DFT results

DFT-HSE06 predicts that hexagonal Ba<sub>2</sub>Cu<sub>2</sub>PAs (No. 187) (remark: doubtful: it includes the strain energy of another functional's geometry) has a heat of formation of -0.90 eV per atom.

PET-OMat-S (machine-learned potential) predicts that GdAg2In (Pm-3m) has a heat of formation of -0.24 eV per atom.

BEEF-vdW gives tetragonal Sn<sub>2</sub>GePb (No. 122) a heat of formation of 0.12 eV per atom.

BEEF-vdW gives monoclinic MgO<sub>4</sub> (No. 10) (remark: doubtful: a missing or small moment may come from starting with too little spin, or none) a heat of formation of -0.80 eV per atom.

DFT-r2SCAN gives cubic Mn<sub>6</sub>NiAl (No. 200) a heat of formation of 0.07 eV per atom.

HSE06+D3(BJ) predicts that orthorhombic PtBr<sub>2</sub>I<sub>2</sub> (No. 65) (remark: doubtful: it includes the strain energy of another functional's geometry) has a heat of formation of -0.54 eV per atom.

r²SCAN+D3(BJ) predicts that orthorhombic Sn<sub>2</sub>MgO<sub>3</sub> (No. 31) has a heat of formation of -1.71 eV per atom.

DFT-PBEsol gives cubic Sr<sub>2</sub>HfFeO<sub>6</sub> (No. 225) a heat of formation of -2.78 eV per atom.

DFT-PBEsol predicts that In3Ga4BAs8 (P3m1) has a heat of formation of -0.09 eV per atom.

SevenNet-0 (machine-learned potential) predicts that cubic CsGaCl<sub>3</sub> (No. 225) has a heat of formation of -1.51 eV per atom.

RPA@r²SCAN predicts that monoclinic Li<sub>2</sub>CdPbO<sub>4</sub> (No. 10) has a heat of formation of -1.47 eV per atom.

SevenNet-l3i5 (machine-learned potential) gives monoclinic C<sub>6</sub>H<sub>8</sub>Cl<sub>2</sub>N<sub>2</sub>Pd (No. 13) (remark: doubtful: it includes the strain energy of another functional's geometry) a heat of formation of -0.26 eV per atom.